Simulation summary

orthorhombic BaSeBr in Immm, orthorhombic; r²SCAN+rVV10 (remark: doubtful: it includes the strain energy of another functional's geometry); ΔEf -2.17 eV/atom
KCdClBr2 in P21/m, on the lattice of RbCdClBr2; r²SCAN+D3(BJ)-ATM; lowest optical phonon frequency at Γ (imaginary shown as negative) 40.80 cm^-1; mean high-frequency relative permittivity 3.025; static refractive index n(0) averaged over directions 1.739
Mo4AlPt3 in Amm2; DFT (LDA); N(E) within ~0.2 eV of EF 0.632 states/eV per atom
hexagonal H4NF in P6_3mc, hexagonal, at 9 GPa; TPSSh; calculated E_gap 7.89 eV
monoclinic In2HfBr6 in C2/m, monoclinic; optB88-vdW (remark: doubtful: it includes the strain energy of another functional's geometry); ΔEf -1.44 eV/atom
tetragonal Ta3In in P4/mmm, tetragonal, +0.8% uniaxial strain along [001]; PET-OMAD-S (machine-learned potential); average volume per atom 18.4 Å³ per atom
trigonal NiRu3Cu8 in P-3m1, trigonal, on the lattice of Co3NiCu8; DFT (PBEsol); N(E) within ~0.4 eV of EF 0.656 states/eV per atom
orthorhombic GaBiO4 in Cmmm, orthorhombic; hybrid DFT (HSE06); transverse sound velocity vt of the polycrystalline aggregate 3.278 km/s; θD from the mean sound velocity 481.1 K